According to DFT-r2SCAN, Sr$_{5}$Mg$_{18}$Si$_{13}$ (P$\bar{6}$2m) has a free-carrier plasma frequency of 1.23 eV, a √⟨v_F²⟩ of 4.54 ×10⁵ m/s, a product of electrical resistivity ρ and carrier mean free path λ of 153 ×10⁻¹⁶ Ω m², a minimum plasma frequency of 0.45 eV, a max. plasma freq. of 2.03 eV and a product of resistivity and electron mean free path along the most favourable axis of 58.3 ×10⁻¹⁶ Ω m².

According to DFT-r2SCAN, GdCd$_{2}$ (P6/mmm) has a free-carrier plasma frequency of 4.24 eV, a √⟨v_F²⟩ of 5.26 ×10⁵ m/s, a product of electrical resistivity ρ and carrier mean free path λ of 15.1 ×10⁻¹⁶ Ω m², a minimum plasma frequency of 3.79 eV, a max. plasma freq. of 5.03 eV and a product of resistivity and electron mean free path along the most favourable axis of 11.3 ×10⁻¹⁶ Ω m².

According to r2SCAN+rVV10, CsCuAm$_{2}$Se$_{4}$ (Cmcm) has a free-carrier plasma frequency of 1.30 eV, a √⟨v_F²⟩ of 1.70 ×10⁵ m/s, a product of electrical resistivity ρ and carrier mean free path λ of 54.4 ×10⁻¹⁶ Ω m², a minimum plasma frequency of 0.88 eV, a max. plasma freq. of 1.65 eV and a product of resistivity and electron mean free path along the most favourable axis of 36.2 ×10⁻¹⁶ Ω m².

According to r2SCAN+rVV10, Ba3SrIr (Cc) has a free-carrier plasma frequency of 1.84 eV, a √⟨v_F²⟩ of 2.95 ×10⁵ m/s, a product of electrical resistivity ρ and carrier mean free path λ of 46.0 ×10⁻¹⁶ Ω m², a minimum plasma frequency of 1.27 eV, a max. plasma freq. of 2.16 eV and a product of resistivity and electron mean free path along the most favourable axis of 34.3 ×10⁻¹⁶ Ω m².

According to DFT-r2SCAN, Hf$_{4}$NiPd (P4/mcc) has a free-carrier plasma frequency of 1.74 eV, a √⟨v_F²⟩ of 2.05 ×10⁵ m/s, a product of electrical resistivity ρ and carrier mean free path λ of 36.1 ×10⁻¹⁶ Ω m², a minimum plasma frequency of 1.46 eV, a max. plasma freq. of 2.20 eV and a product of resistivity and electron mean free path along the most favourable axis of 25.5 ×10⁻¹⁶ Ω m².

According to DFT-r2SCAN, Sr$_{2}$LaMg$_{9}$ (R$\bar{3}$m) has a free-carrier plasma frequency of 3.37 eV, a √⟨v_F²⟩ of 4.21 ×10⁵ m/s, a product of electrical resistivity ρ and carrier mean free path λ of 19.9 ×10⁻¹⁶ Ω m², a minimum plasma frequency of 3.27 eV, a max. plasma freq. of 3.56 eV and a product of resistivity and electron mean free path along the most favourable axis of 17.4 ×10⁻¹⁶ Ω m².

At the DFT-r2SCAN level, Ba4Pt3Ga (Pmm2) shows a free-carrier plasma frequency of 2.60 eV, a √⟨v_F²⟩ of 4.20 ×10⁵ m/s, a product of electrical resistivity ρ and carrier mean free path λ of 33.5 ×10⁻¹⁶ Ω m², a minimum plasma frequency of 1.60 eV, a max. plasma freq. of 3.28 eV and a product of resistivity and electron mean free path along the most favourable axis of 23.1 ×10⁻¹⁶ Ω m².

According to DFT-r2SCAN, Ca$_{3}$Ag$_{4}$Sn$_{4}$ (Immm) has a free-carrier plasma frequency of 4.52 eV, a √⟨v_F²⟩ of 8.67 ×10⁵ m/s, a product of electrical resistivity ρ and carrier mean free path λ of 22.2 ×10⁻¹⁶ Ω m², a minimum plasma frequency of 1.92 eV, a max. plasma freq. of 6.61 eV and a product of resistivity and electron mean free path along the most favourable axis of 11.4 ×10⁻¹⁶ Ω m².

At the DFT-r2SCAN level, Li$_{2}$Sc$_{2}$PdPtAl$_{2}$ (P$\bar{4}$m2) shows a free-carrier plasma frequency of 3.72 eV, a √⟨v_F²⟩ of 3.37 ×10⁵ m/s, a product of electrical resistivity ρ and carrier mean free path λ of 12.6 ×10⁻¹⁶ Ω m², a minimum plasma frequency of 3.61 eV, a max. plasma freq. of 3.78 eV and a product of resistivity and electron mean free path along the most favourable axis of 12.3 ×10⁻¹⁶ Ω m².

At the r2SCAN+rVV10 level, Ac$_{4}$AuI$_{5}$ (C2/m) shows a free-carrier plasma frequency of 1.09 eV, a √⟨v_F²⟩ of 2.34 ×10⁵ m/s, a product of electrical resistivity ρ and carrier mean free path λ of 104 ×10⁻¹⁶ Ω m², a minimum plasma frequency of 0.66 eV, a max. plasma freq. of 1.36 eV and a product of resistivity and electron mean free path along the most favourable axis of 67.2 ×10⁻¹⁶ Ω m².

According to DFT-r2SCAN, Hf2PdPt3 (P4mm) has a free-carrier plasma frequency of 4.46 eV, a √⟨v_F²⟩ of 4.83 ×10⁵ m/s, a product of electrical resistivity ρ and carrier mean free path λ of 13.4 ×10⁻¹⁶ Ω m², a minimum plasma frequency of 3.81 eV, a max. plasma freq. of 4.75 eV and a product of resistivity and electron mean free path along the most favourable axis of 12.4 ×10⁻¹⁶ Ω m².

According to DFT-r2SCAN, Sc$_{2}$Ni$_{6}$Si (C2/m) has a free-carrier plasma frequency of 3.19 eV, a √⟨v_F²⟩ of 3.31 ×10⁵ m/s, a product of electrical resistivity ρ and carrier mean free path λ of 17.2 ×10⁻¹⁶ Ω m², a minimum plasma frequency of 2.48 eV, a max. plasma freq. of 3.86 eV and a product of resistivity and electron mean free path along the most favourable axis of 12.6 ×10⁻¹⁶ Ω m².

At the DFT-r2SCAN level, MoAl3 (C2/m) shows a free-carrier plasma frequency of 0.43 eV, a √⟨v_F²⟩ of 2.25 ×10⁵ m/s, a product of electrical resistivity ρ and carrier mean free path λ of 694 ×10⁻¹⁶ Ω m², a minimum plasma frequency of 0.30 eV, a max. plasma freq. of 0.51 eV and a product of resistivity and electron mean free path along the most favourable axis of 564 ×10⁻¹⁶ Ω m².

At the DFT-r2SCAN level, Ca$_{6}$AgIn$_{5}$ (P2/m) shows a free-carrier plasma frequency of 5.01 eV, a √⟨v_F²⟩ of 7.11 ×10⁵ m/s, a product of electrical resistivity ρ and carrier mean free path λ of 15.1 ×10⁻¹⁶ Ω m², a minimum plasma frequency of 4.43 eV, a max. plasma freq. of 5.31 eV and a product of resistivity and electron mean free path along the most favourable axis of 13.6 ×10⁻¹⁶ Ω m².

At the DFT-r2SCAN level, LiSc$_{2}$Mg$_{5}$ (I4/mmm) shows a free-carrier plasma frequency of 4.85 eV, a √⟨v_F²⟩ of 5.61 ×10⁵ m/s, a product of electrical resistivity ρ and carrier mean free path λ of 12.3 ×10⁻¹⁶ Ω m², a minimum plasma frequency of 4.51 eV, a max. plasma freq. of 5.00 eV and a product of resistivity and electron mean free path along the most favourable axis of 11.5 ×10⁻¹⁶ Ω m².

According to DFT-r2SCAN, Ca$_{2}$LaAg (P4mm) has a free-carrier plasma frequency of 2.18 eV, a √⟨v_F²⟩ of 2.78 ×10⁵ m/s, a product of electrical resistivity ρ and carrier mean free path λ of 31.6 ×10⁻¹⁶ Ω m², a minimum plasma frequency of 1.66 eV, a max. plasma freq. of 2.40 eV and a product of resistivity and electron mean free path along the most favourable axis of 27.5 ×10⁻¹⁶ Ω m².